First-principles data

Formula & Symmetry & Theory & Result \\
\hline
CaZr2H7 & I4mm & DFT-r2SCAN & field gradient Vzz (Ca) -1.55 ×10²¹ V/m²; field gradient's asymmetry (Ca) 0.00; quadrupole coupling size (Ca) 1.52 MHz; highest NQR line (Ca) 0.327 MHz \\
Ni₂InSeS₂ & Cc & DFT-r2SCAN & field gradient Vzz (In) 4.35 ×10²¹ V/m²; field gradient's asymmetry (In) 0.98; quadrupole coupling size (In) 81.2 MHz; highest NQR line (In) 12.4 MHz; field gradient Vzz (Se) 13.4 ×10²¹ V/m²; field gradient's asymmetry (Se) 0.37 \\
Ni₂MnTe₆ & C2/m & r2SCAN+rVV10 & field gradient Vzz (Ni) 0.87 ×10²¹ V/m²; field gradient's asymmetry (Ni) 0.33; quadrupole coupling size (Ni) 3.40 MHz; highest NQR line (Ni) 1.73 MHz; field gradient Vzz (Mn) -0.87 ×10²¹ V/m²; field gradient's asymmetry (Mn) 0.26 \\
Ca₂Mg₄Zn₃ & C2/m & DFT-r2SCAN & field gradient Vzz (Ca) 1.04 ×10²¹ V/m²; field gradient's asymmetry (Ca) 0.10; quadrupole coupling size (Ca) 1.03 MHz; highest NQR line (Ca) 0.220 MHz \\
LiSr₂ScSi₂ & Ibam & DFT-r2SCAN & field gradient Vzz (Li) -0.091 ×10²¹ V/m²; field gradient's asymmetry (Li) 0.80; quadrupole coupling size (Li) 0.088 MHz; highest NQR line (Li) 0.048 MHz; field gradient Vzz (Sr) 1.73 ×10²¹ V/m²; field gradient's asymmetry (Sr) 0.11 \\
K₆MnS₄ & P6₃mc & r2SCAN+rVV10 & field gradient Vzz (Mn) 0.28 ×10²¹ V/m²; field gradient's asymmetry (Mn) 0.00; quadrupole coupling size (Mn) 2.21 MHz; highest NQR line (Mn) 0.664 MHz \\
AgCu₃Cr₄O₁₂ & Im3̄ & r2SCAN+U & field gradient Vzz (Cr) -1.80 ×10²¹ V/m²; field gradient's asymmetry (Cr) 0.68; quadrupole coupling size (Cr) 6.54 MHz; highest NQR line (Cr) 3.51 MHz; field gradient Vzz (O) -10.0 ×10²¹ V/m²; field gradient's asymmetry (O) 0.59 \\
Ti₃CuGa₂ & Cmmm & DFT-r2SCAN & field gradient Vzz (Cu) -4.46 ×10²¹ V/m²; field gradient's asymmetry (Cu) 0.07; quadrupole coupling size (Cu) 23.7 MHz; highest NQR line (Cu) 11.9 MHz; field gradient Vzz (Ga) -6.96 ×10²¹ V/m²; field gradient's asymmetry (Ga) 0.11 \\
Pd₁₂In₃Ga & P4/mmm & DFT-r2SCAN & field gradient Vzz (Ga) -0.39 ×10²¹ V/m²; field gradient's asymmetry (Ga) 0.00; quadrupole coupling size (Ga) 1.62 MHz; highest NQR line (Ga) 0.808 MHz \\
SrIr₄In₆ & I4̄2m & DFT-r2SCAN & field gradient Vzz (Sr) 8.63 ×10²¹ V/m²; field gradient's asymmetry (Sr) 0.00; quadrupole coupling size (Sr) 63.7 MHz; highest NQR line (Sr) 10.6 MHz \\
PbYCuS3 & Pnma & DFT-r2SCAN & field gradient Vzz (Pb) -5.27 ×10²¹ V/m²; field gradient's asymmetry (Pb) 0.49; field gradient Vzz (Y) -1.19 ×10²¹ V/m²; field gradient's asymmetry (Y) 0.46; field gradient Vzz (Cu) -1.52 ×10²¹ V/m²; field gradient's asymmetry (Cu) 0.27 \\
Ti2VB2 & Immm & DFT-r2SCAN & field gradient Vzz (Ti) -1.43 ×10²¹ V/m²; field gradient's asymmetry (Ti) 0.70; quadrupole coupling size (Ti) 8.52 MHz; highest NQR line (Ti) 1.73 MHz; field gradient Vzz (V) -6.97 ×10²¹ V/m²; field gradient's asymmetry (V) 0.50 \\
Ti2RhPdGa2 & P-6m2 & DFT-r2SCAN & field gradient Vzz (Pd) 8.37 ×10²¹ V/m²; field gradient's asymmetry (Pd) 0.00; quadrupole coupling size (Pd) 134 MHz; highest NQR line (Pd) 40.1 MHz \\
Au6Zn12Sn & R-3m & DFT-r2SCAN & field gradient Vzz (Sn) -24.6 ×10²¹ V/m²; field gradient's asymmetry (Sn) 0.00 \\
Mg₅In₅Sn₂ & C2/m & DFT-r2SCAN & field gradient Vzz (Sn) 10.3 ×10²¹ V/m²; field gradient's asymmetry (Sn) 0.46 \\
C14H13ClHgN4O3 & Cc & r2SCAN+rVV10 & field gradient Vzz (Cl) 23.5 ×10²¹ V/m²; field gradient's asymmetry (Cl) 0.03; quadrupole coupling size (Cl) 46.4 MHz; highest NQR line (Cl) 23.2 MHz \\
ScZr₄Rh & C2/m & DFT-r2SCAN & field gradient Vzz (Sc) -1.16 ×10²¹ V/m²; field gradient's asymmetry (Sc) 0.22; quadrupole coupling size (Sc) 6.17 MHz; highest NQR line (Sc) 1.32 MHz; field gradient Vzz (Rh) 6.38 ×10²¹ V/m²; field gradient's asymmetry (Rh) 0.40 \\
SrLaTi₂O₆ & Pc & r2SCAN+U & field gradient Vzz (Sr) -3.71 ×10²¹ V/m²; field gradient's asymmetry (Sr) 0.57; quadrupole coupling size (Sr) 27.4 MHz; highest NQR line (Sr) 4.44 MHz; field gradient Vzz (La) -9.22 ×10²¹ V/m²; field gradient's asymmetry (La) 0.56 \\
Mg₂Ga₂Se₅ & P3̄m1 & r2SCAN+rVV10 & field gradient Vzz (Mg) 0.016 ×10²¹ V/m²; field gradient's asymmetry (Mg) 0.00; quadrupole coupling size (Mg) 0.078 MHz; highest NQR line (Mg) 0.023 MHz; field gradient Vzz (Ga) -6.21 ×10²¹ V/m²; field gradient's asymmetry (Ga) 0.00 \\
SrCu₃Al₂ & Cmcm & DFT-r2SCAN & field gradient Vzz (Sr) -3.53 ×10²¹ V/m²; field gradient's asymmetry (Sr) 0.72; quadrupole coupling size (Sr) 26.0 MHz; highest NQR line (Sr) 4.15 MHz; field gradient Vzz (Al) -0.84 ×10²¹ V/m²; field gradient's asymmetry (Al) 0.90 \\
CaLa₂Te₃ & Immm & r2SCAN+rVV10 & field gradient Vzz (Ca) 0.46 ×10²¹ V/m²; field gradient's asymmetry (Ca) 0.30; quadrupole coupling size (Ca) 0.456 MHz; highest NQR line (Ca) 0.097 MHz; field gradient Vzz (La) 0.68 ×10²¹ V/m²; field gradient's asymmetry (La) 0.70 \\
KSb2O4(PO4) & C2/c & DFT-r2SCAN & field gradient Vzz (K) 2.52 ×10²¹ V/m²; field gradient's asymmetry (K) 0.70; quadrupole coupling size (K) 3.68 MHz; highest NQR line (K) 1.98 MHz; field gradient Vzz (P) 1.13 ×10²¹ V/m²; field gradient's asymmetry (P) 0.95 \\
Ca₂InSi & P2₁/m & DFT-r2SCAN & field gradient Vzz (In) 5.06 ×10²¹ V/m²; field gradient's asymmetry (In) 0.74; quadrupole coupling size (In) 94.4 MHz; highest NQR line (In) 15.0 MHz; field gradient Vzz (Si) 0.19 ×10²¹ V/m²; field gradient's asymmetry (Si) 0.65 \\
ScInS₃ & Cmc2₁ & r2SCAN+rVV10 & field gradient Vzz (Sc) -0.45 ×10²¹ V/m²; field gradient's asymmetry (Sc) 0.96; quadrupole coupling size (Sc) 2.41 MHz; highest NQR line (Sc) 0.465 MHz; field gradient Vzz (In) 10.3 ×10²¹ V/m²; field gradient's asymmetry (In) 0.48 \\
BaSrIrGe & R3m & r2SCAN+rVV10 & field gradient Vzz (Ba) -10.0 ×10²¹ V/m²; field gradient's asymmetry (Ba) 0.00; quadrupole coupling size (Ba) 57.3 MHz; highest NQR line (Ba) 28.7 MHz; field gradient Vzz (Sr) -1.94 ×10²¹ V/m²; field gradient's asymmetry (Sr) 0.00 \\
Ag₅AuSn & C2/c & DFT-r2SCAN & field gradient Vzz (Sn) 19.2 ×10²¹ V/m²; field gradient's asymmetry (Sn) 0.27 \\
BaTi₄Se₈ & R3̄m & r2SCAN+rVV10 & field gradient Vzz (Ba) -9.55 ×10²¹ V/m²; field gradient's asymmetry (Ba) 0.00; quadrupole coupling size (Ba) 54.5 MHz; highest NQR line (Ba) 27.2 MHz \\
Y₃Mg₃CuAuAl & P6̄ & DFT-r2SCAN & field gradient Vzz (Y) 4.76 ×10²¹ V/m²; field gradient's asymmetry (Y) 0.09; field gradient Vzz (Mg) -0.18 ×10²¹ V/m²; field gradient's asymmetry (Mg) 0.96; quadrupole coupling size (Mg) 0.881 MHz; highest NQR line (Mg) 0.235 MHz \\
Zr₃Pd₂PtZn₃ & P6̄2m & DFT-r2SCAN & field gradient Vzz (Zr) -2.19 ×10²¹ V/m²; field gradient's asymmetry (Zr) 0.94; quadrupole coupling size (Zr) 9.31 MHz; highest NQR line (Zr) 2.49 MHz; field gradient Vzz (Pd) 13.0 ×10²¹ V/m²; field gradient's asymmetry (Pd) 0.00 \\
strontium copper tellurate & I4/m & DFT-r2SCAN & field gradient Vzz (Sr) -3.91 ×10²¹ V/m²; field gradient's asymmetry (Sr) 0.00; quadrupole coupling size (Sr) 28.8 MHz; highest NQR line (Sr) 4.81 MHz; field gradient Vzz (Cu) -17.0 ×10²¹ V/m²; field gradient's asymmetry (Cu) 0.01 \\
CoSO4·H2O & C2/c & r2SCAN+U & field gradient Vzz (Co) -9.06 ×10²¹ V/m²; field gradient's asymmetry (Co) 0.93; quadrupole coupling size (Co) 92.0 MHz; highest NQR line (Co) 17.9 MHz; field gradient Vzz (H) 3.22 ×10²¹ V/m²; field gradient's asymmetry (H) 0.07 \\
CaWO₄·2H₂O & C2/c & r2SCAN+rVV10 & field gradient Vzz (Ca) 4.07 ×10²¹ V/m²; field gradient's asymmetry (Ca) 0.42; quadrupole coupling size (Ca) 4.02 MHz; highest NQR line (Ca) 0.845 MHz; field gradient Vzz (W) -8.74 ×10²¹ V/m²; field gradient's asymmetry (W) 0.77 \\